Computed values

When the (110) surface plane of MgTi2Nb intermetallic [P4/mmm, #123] (7.0 Å film) is calculated with r2SCAN+SOC, the density of states N(E) averaged over approximately EF ± 0.2 eV is 1.498 states/eV per atom.
We ran HSE on a neutral V_{Sc} center (13-fold site) in Sc3Rh2Ag intermetallic [P4/mmm, #123] (24-atom cell) and found that its density of states N(E) averaged over approximately EF ± 0.4 eV is 0.430 states/eV per atom.
When a slab cut parallel to the (001) plane of ordered Mg2In2.5Ga0.5 (about 14 Å thick (on the ordered crystal's own axes)) is calculated with r²SCAN, the work function φ is 3.86 eV.
When a Rh_{Si} center in Si2CN4 [Aea2, #41] (25% Rh) is calculated with HSE, the theoretical largest energy gap near the Fermi level is 2.543 eV, the theoretical HOMO-LUMO gap is 1.292 eV, the total spin magnetic moment of the cell is 1 Bohr magnetons and the maximum site-projected spin moment is 0.463 Bohr magnetons.
When Sr4Pt2Cd6Al5Ga3 [Fmm2, #42] is calculated with MS1 (remark: doubtful: it includes the strain energy of another functional's geometry), the E_mix (ref. Sr2PtCd3Ga4 and Sr2PtCd3Al4, both P-4m2) is -2.920 meV atom⁻¹.
We ran r²SCAN on a neutral Ca interstitial in CaPdRhGe2 [I-4m2] (25-atom cell, from the pure elements) (remark: doubtful) and found that its E_form is 3.88 eV.
When WMo2Al intermetallic [P42/mmc, #131] is calculated with r²SCAN, the volume per atom is 15.2 Å³ per atom.
We ran HSE on a neutral Cr_{i} center in TiCrC (titanium chromium carbide) [R3m, #160] (36-atom cell) and found that its density of states N(E) averaged over approximately EF ± 0.4 eV is 0.522 states/eV per atom.
When Cd2ZnS3 (cadmium zinc sulfide) [Cc, #9] is calculated with r2SCANh, the theoretical bandgap is 2.41 eV.
We ran PET-OMat-S (machine-learned potential) on MgScCu2 [Fm-3m] and found that its lowest optical phonon frequency at Γ (imaginary shown as negative) is 96.29 cm^-1.
We ran HSE on a (11-20) film of Cs4KH5 (about 9 Å thick (on the ordered crystal's own axes), with Li for the outermost Cs) and found that its theoretical bandgap is 3.83 eV.
We ran DFT-LDA on the (010) surface plane of Au3InAl intermetallic [P21/m, #11] (8.5 Å film) (remark: doubtful) and found that its density of states N(E) averaged over approximately EF ± 0.2 eV is 0.316 states/eV per atom.
We ran HSE on the (110) surface of Pd5Sn [Cmme] (9.1 Å film) and found that its work function φ is 4.93 eV.
We ran PET-OMat-S (machine-learned potential) on Fe2PdMnCo5 intermetallic [Cm, #8] and found that its aggregate shear-wave velocity VS is 3.558 km/s and its ΘD (elastic) is 519.8 K.
When a Ga_{Al} center in CaCuAl intermetallic [P31m, #157] (1 in 9) is calculated with MACE-MPA-0 (machine-learned potential), the substitution energy is -0.19 eV.
When L12 PdCu3 is calculated with MACE-MPA-0 (machine-learned potential), the formation energy from the elements is -0.11 eV/atom.
We ran r²SCAN on Mn2IrAl intermetallic [F-43m, #216] and found that its volume per atom is 14.2 Å³ per atom.
When SrFeRhAs2 (strontium iron rhodium arsenide) [I-4m2, #119] is calculated with r²SCAN, the theoretical bandgap is 0.00 eV.
When the (100) surface plane of CrFe3Ir4 intermetallic [I4/mmm, #139] (7.5 Å film) is calculated with r²SCAN (remark: doubtful: it includes the strain energy of another functional's geometry), the surface energy σ is 2.99 J m-2.
We ran HISS on HfV3In2C2 (hafnium vanadium indium carbide) [P3m1, #156] and found that its density of states N(E) averaged over approximately EF ± 0.2 eV is 0.377 states/eV per atom.
We ran DFT-LDA on an In3Ga2P4Sb(11-20) slab [R3m, #160] (8.2 Å film) (remark: doubtful: it includes the strain energy of another functional's geometry) and found that its surface energy σ is 0.59 J m-2.
We ran BEEF-vdW on Hf2TiSe4Te2 [C2/m, #12] (remark: doubtful) and found that its density of states N(E) averaged over approximately EF ± 0.4 eV is 0.337 states/eV per atom.
When the (100) surface plane of CdSn4Te5 (cadmium tin telluride) [I4/m, #87] (19.7 Å film) is calculated with MS1, the density of states N(E) averaged over approximately EF ± 0.2 eV is 0.112 states/eV per atom.
We ran r2SCAN+D4 on the (001) surface plane of Ca3Cu4Ga4 intermetallic [I-43m, #217] (11.1 Å film) and found that its density of states N(E) averaged over approximately EF ± 0.2 eV is 0.626 states/eV per atom.